First-principles data

1. Nb2Te3 (C2/m), interstitial S: r2SCAN+rVV10 volume that one added S atom takes up 111.4 Å³, change of the cell's net moment with one S atom added 0.00 μB
2. PdBe16Sn8Ge7As32 (P2): r²SCAN density 5.09 g/cm³, energy above competing phases 41 meV/atom, cohesive energy 3.50 eV/atom, states at Fermi level 0.11 per eV per atom
3. BiZn8Sc15O32 (R-3m): HSE volume 12 Å³ per atom
4. HgCd2Te2Se (Cm): r2SCAN+rVV10 shear modulus 14 GPa, Young's modulus 37 GPa
5. Zr3GeO8 (P-43m): r²SCAN density 6.06 g/cm³, energy above competing phases -3 meV/atom, cohesive energy 6.91 eV/atom
6. rock salt lead monotelluride (Fm-3m), neutral Pb monovacancy, Pb-rich regime: r2SCAN+rVV10 formation energy 2.1 eV
7. Zr7N8 (C2/m): r2SCAN+rVV10 mean surface energy of the equilibrium shape 1.78 J/m², share of the equilibrium shape on its main form of face 52.2 %, flatness of the equilibrium shape 1.05, elongation of the equilibrium shape 1, sphericity of the equilibrium shape 0.84, formation energy of a 5 nm particle -1.761 eV per atom
8. BaGdO2 (R-3m): BEEF-vdW (remark: the magnetic order is undecided) magnetic moment 0.0 μB per atom